Simulation summary

When Cs2Li2GeO4 (P-1) is calculated with DFT-r2SCAN, the high-frequency edge of the phonon DOS is 774 cm⁻¹, the highest zone-centre LO frequency is 774 cm⁻¹, the average phonon frequency is 315 cm⁻¹, the Debye temperature from the mean phonon frequency is 605 K, the maximum phonon gap is 46 cm⁻¹ and the zero-point vibrational energy (ZPVE) is 58.7 meV atom⁻¹.